* amorphous InGaZnO₄ with a low mass density of 5.24 g cm⁻³, O atom (bonded to 2 In and 1 Zn; to 3 In and 1 Zn without the defect; 2.98 Å from the defect) at interstitial H (charge -1; as a hydroxyl; nearest metals Zn at 2.5 Å, Ga at 2.5 Å, In at 2.6 Å, In at 2.7 Å and Zn at 3.0 Å): r2SCAN (remark: not checked against measurements; a learned potential made the glass; metals trap two of the electrons, and in HSE06 such forms are almost never as stable as charge +1; includes a lasting rearrangement of the glass; without the cell's charged background, about 0.2 eV higher per unit of positive charge; with the core hole its sign may differ) initial-state chemical shift of the O 1s binding energy from its mean in the defect-free film -0.35 eV, initial-state ΔBE(O 1s) vs. the same atom without the defect -0.22 eV